DFT results

| formula | symmetry | functional | Drude plasma energy ħΩ_p [eV] | rms electron group velocity at E_F [×10⁵ m/s] | resistivity–mean free path product (ρλ) [×10⁻¹⁶ Ω m²] | smallest intraband plasma frequency [eV] | largest intraband plasma frequency [eV] | ρλ product along the best axis [×10⁻¹⁶ Ω m²] |
|---|---|---|---|---|---|---|---|---|
| GaMg3Pd2 | P4/mmm, tetragonal | DFT (r2SCAN) | 7.01 | 10.1 | 10.7 | 6.55 | 7.22 | 9.81 |